Formula & System & Method & Remark & ΔrE for separately adsorbed species [eV] \\
\hline
decomposition of surface-bound CN to surface-bound carbon and nitrogen atoms on aluminum/cobalt-terminated CoAl(110) & - & optB88-vdW//rev-vdW-DF2 & not checked against measurements & -0.06 \\
reaction tmm* → CH2C(CH)CH2* + H* on Al/Ru-terminated RuAl(110) & tmm: trimethylenemethane & rev-vdW-DF2 & not checked against measurements & 0.00 \\